Calculated properties

crystal & symmetry & system & functional & distance between Mn and its 4 nearest Sb neighbours [angstrom] & Mn–Sb stretching force constant for the 4 nearest Sb neighbors [eV/Å²] \\
\hline
AlSb & F-43m & Mn on Al's site, charge -1, 5 unpaired electrons & r2SCAN & 2.71 & 4.5 \\